Simulation summary

We ran PET-MAD-S 1.6 (machine-learned potential) on the neutral tin vacancy (V_Sn) (site 2 of 3) in Sr2PdNi3Sn4 (P-4m2) (30-atom supercell, referenced to the pure elements) and found that its E_f is 2.1 eV.

We ran r2SCAN on a lead atom occupying an indium lattice site (Pb_In) (site 3 of 3) in Au2In3Sb (P-4m2) (Pb doping level: 16.7%) and found that its electronic density of states near the Fermi level (within about 0.4 eV) is 0.352 states/eV per atom.

We ran LDA on Hf3CoGe2 (Pnma) (remark: doubtful: it includes the strain energy of another functional's geometry) and found that its E_form is -0.7 eV atom⁻¹.

When ordered GaSb0.875P0.125 (P3m1) is calculated with PET-OMat-S (machine-learned potential), the E_form is -0.2 eV atom⁻¹.

We ran PBEsol on a platinum atom occupying a magnesium lattice site (Pt_Mg) in ilmenite-type magnesium metagermanate (R-3) (1/8 substitution) and found that its strong-absorption edge at α = 10 × 10⁴ cm⁻¹ is 3.788 eV, its optical reflectivity at a wavelength of 589 nm is 13.04 %, its refractive index at 589 nm is 2.130, its absorption index k at 589 nm is 0.030, its refractive index at 193 nm is 2.157 and its absorption index k at 193 nm is 0.554.

We ran HSE06 on a (11-20) slab of K3LaBr6 (R-3) (16.5 Å slab) and found that its CBM depth below vacuum is 2.1 eV.

When a hafnium atom occupying a titanium lattice site (Hf_Ti) in TiNi4Cu (F-43m) (1/4 substitution) is calculated with r2SCAN, the length of lattice vector a is 6.555 Å, the ⟨d⟩ from the doped site to its 16 NNs is 2.772 Å and the volume change per atom is 1.315 %.

When La2Y2Zn3Ga (R3m) is calculated with r2SCAN, the K_0 is 57 GPa.

When a neutral C interstitial in Hf5Al2N3 (R-3m) (40-atom cell) is calculated with r2SCAN, the max. displacement of host atoms is 0.162 Å.

We ran SCAN+rVV10 on Sn5Te7 (P-3m1) and found that its electronic density of states near the Fermi level (within about 0.4 eV) is 0.491 states/eV per atom.

We ran PBEsol on Bi3SeS3 (P21/m) and found that its shear modulus (VRH average) is 16.03 GPa, its Hill Young's modulus E_H is 42.57 GPa, its ν (Hill average) is 0.328, its aggregate compressional wave velocity V_P is 3.038 km s⁻¹, its v_t (polycrystal) is 1.536 km s⁻¹ and its θ_D from the mean sound velocity is 168.8 K.

We ran HISS on a (101) slab of Ag4CuZn5 (P4/mmm) (11.5 Å slab) and found that its computed energy gap is 0.0 eV.

When an atomically thin sheet of In2SSe2 (C2/m) (1-layer slab) is calculated with r²SCAN+rVV10, the computed energy gap is 2.0 eV.

When a sulfur atom occupying a phosphorus lattice site (S_P) in rock-salt indium monophosphide (Fm-3m) (1/16 substitution) is calculated with r²SCAN+SOC (remark: doubtful: it includes the strain energy of another functional's geometry), the substitution energy is -1.6 eV.

We ran GW (G₀W₀@HSE06) on SrClBr (P4/nmm) and found that its computed largest spacing between adjacent energy levels near the Fermi level is 6.503 eV and its computed HOMO-LUMO gap is 6.503 eV.

When a neutral Zn vacancy (site 1 of 2) in Mg3Zn4O7 (C2/m) (42-atom cell, from the pure elements) is calculated with HSE06 (remark: doubtful: it includes the strain energy of another functional's geometry), the E_f is 6.4 eV.

We ran PBEsol on a (100) slab of BaCoRhGe2 (I-4m2) (4.1 Å slab) and found that its surface energy σ is 1.3 J m⁻².

When a neutral Nb vacancy in NbNi2Sn (Fm-3m) (32-atom cell, from the pure elements) is calculated with HSE06 (remark: doubtful: it includes the strain energy of another functional's geometry), the E_f is 0.7 eV.

When a cobalt atom occupying an aluminum lattice site (Co_Al) in B20 PtAl (1/16 substitution) is calculated with HSE06, the electronic density of states near the Fermi level (within about 0.4 eV) is 0.232 states/eV per atom, the electron spin polarization in an energy window around E_F is 11.07 %, the net magnetic moment of the simulation cell (spin only) is 2.391 μB and the maximum local spin moment is 2.526 μB.

When MgScMoO4 (Imma) is calculated with PBEsol, the E_form is -2.6 eV atom⁻¹.

When a neutral Ti-on-Hf antisite in HfTi2N3 (P4/nmm) (48-atom cell) is calculated with HSE06, the electronic density of states near the Fermi level (within about 0.4 eV) is 0.320 states/eV per atom.

We ran BEEF-vdW on a neutral lithium interstitial (Li_i) in AgCuAsO4 (I-4) (28-atom supercell, referenced to the pure elements) and found that its E_f is -3.0 eV.

When a (11-20) slab of LiCeCu2P2 (P-3m1) (7.9 Å slab) is calculated with LDA, the magnetic moment per atom is 0.1 Bohr magnetons per atom.

We ran r2SCAN on Na4NpO5 (I4/m) and found that its computed energy gap is 1.9 eV.